When an O atom (of a hydroxyl; neighbours Zn at 2.04 Å (which has 4 O), Zn at 2.18 Å (5 O), In at 2.24 Å (5 O); H at 0.968 Å; 0.97 Å from the defect) at interstitial H (charge -1; as a hydroxyl; nearest metals Zn at 2.5 Å, In at 2.7 Å, Zn at 2.7 Å, Ga at 3.0 Å and Zn at 3.2 Å) in a-InGaZnO4 (low density, 5.24 g/cc) is calculated with DFT-r2SCAN (remark: such values missed their lab check; a learned potential made the glass; metals trap two of the electrons, and in HSE06 such forms are almost never as stable as charge +1; includes a lasting rearrangement of the glass), the ¹⁷O quadrupolar coupling constant C_Q is -6.63 MHz and the electric-field-gradient (EFG) asymmetry η is 0.29.